DFT results

Crystal & Symmetry & Method & Mean atomic volume [A^3/atom] \\
\hline
Ba4GeP & P4/mmm & HSE06 hybrid DFT & 40.4 \\
TiV3 & Cmcm & PET-OMat-S (machine-learned potential) & 14.4 \\